| compound | symmetry | theory | result |
|---|---|---|---|
| SrLaGa3 | Cmcm | DFT (r2SCAN) | shear modulus 36 GPa; Young's modulus 87 GPa |
| Ca2Ga2SeS4 | P-3m1 | r²SCAN+rVV10 | lattice thermal conductivity along a at 300 K by the Boltzmann equation in r2SCAN 10.65 W/(m K); lattice thermal conductivity along b at 300 K by the Boltzmann equation in r2SCAN 10.65 W/(m K); lattice thermal conductivity along c at 300 K by the Boltzmann equation in r2SCAN 1.66 W/(m K); free path beyond which half of the heat is carried at 300 K by the Boltzmann equation in r2SCAN 42.5 nm; mean lattice thermal conductivity with one isotope of each element at 300 K by the Boltzmann equation in r2SCAN 7.79 W/(m K); share of the heat-carrying phonons' scattering that is by four-phonon collisions at 300 K by the Boltzmann equation in r2SCAN 6.8 % |